Computed values

We ran DFT-r2SCAN on the (10-14) Er₂CO surface in R-3m, no. 166 and found that its non-dissociative H₂ adsorption energy with the r2SCAN functional is -0.15 eV.
We ran derived from HSE06, and from the study of doping limits (r2SCAN, against HSE06's band edges) on ordered CdTe₀.₂₅Se₀.₇₅ in Pmm2, no. 25 and found that its energy difference between the n-type and p-type doping limits is 2.30 eV.
We ran r2SCAN+U+rVV10 on the (10-10) surface of AgRhO2 in P63/mmc and found that its E_surf is 1.48 J m-2.
When the (10-1) surface of La16CuO16Se3S8 in Cm is calculated with DFT-r2SCAN, the E_surf is 0.63 J m-2.